r²SCAN run on MgPd2Ga (Fm-3m), neutral Ga vacancy, 32-atom cell finished: average outward displacement of the defect's nearest neighbors = 0.054 Å, max. displacement of host atoms = 0.066 Å
rVV10 run on rhombohedral MoV4SSe9 (#160), neutral Se vacancy (site 3 of 9), periodic cell with 45 atoms finished: average outward displacement of the defect's nearest neighbors = 0.398 Å, max. displacement of host atoms = 1.556 Å
r²SCAN run on hexagonal YNi3AlB (#191), neutral Y vacancy (next to 6 Al, 12 Ni and 2 Y), periodic cell with 36 atoms finished: average outward displacement of the defect's nearest neighbors = -0.034 Å, max. displacement of host atoms = 0.321 Å
r²SCAN run on trigonal TaTi2C2Si (#164), neutral Ti antisite on the Si site, periodic cell with 48 atoms finished: average outward displacement of the defect's nearest neighbors = 0.076 Å, max. displacement of host atoms = 0.098 Å
r²SCAN run on orthorhombic Ca2CdSbBi (#36), neutral Cd vacancy, periodic cell with 30 atoms finished: average outward displacement of the defect's nearest neighbors = -0.090 Å, max. displacement of host atoms = 0.353 Å
r2SCAN+rVV10 run on orthorhombic ZrTa2MoS8 (#25), neutral Ta vacancy (site 2 of 2), periodic cell with 24 atoms (remark: doubtful: the cell, or its vacuum, may be too small for this result) finished: average outward displacement of the defect's nearest neighbors = 0.136 Å, max. displacement of host atoms = 0.697 Å
r²SCAN run on tetragonal Y3Au2Ag (#123), neutral Ag vacancy, periodic cell with 24 atoms finished: average outward displacement of the defect's nearest neighbors = -0.025 Å, max. displacement of host atoms = 0.055 Å
r²SCAN run on orthorhombic In2Al2PAs3 (#38), neutral Al antisite on the P site, periodic cell with 32 atoms finished: average outward displacement of the defect's nearest neighbors = 0.121 Å, max. displacement of host atoms = 0.206 Å